Sn4Ti7 (10-1) [Pm, monoclinic], slab: large; BEEF-vdW, on RPBE's structures; adsorption energy of Cl by BEEF-vdW -2.76 eV; adsorption energy of OH by BEEF-vdW -2.35 eV; adsorption energy of Cl less that of OH by BEEF-vdW -0.41 eV
Al4NiY (112) [Cmcm, orthorhombic]; BEEF-vdW, on RPBE's structures; adsorption energy of Cl by BEEF-vdW -2.11 eV
Al8Si (301) [I4/mmm, tetragonal], slab: large; BEEF-vdW, on RPBE's structures; adsorption energy of Cl by BEEF-vdW -1.36 eV